Simulation summary

At the mBJ level, Ga₂MgGeN₄ in Pmm2, No. 25 shows a calculated band gap of 2.21 eV.